Formula; Symmetry; Case; Theory; Calculated electronic band gap [eV]
α-CdSO4; Pmn21; (100) surface, 16.4 Å film; GGA-PBE; 2.8
BaSrHfZrO6; I-4; (100) surface, 8.8 Å film; revTPSS; 3.8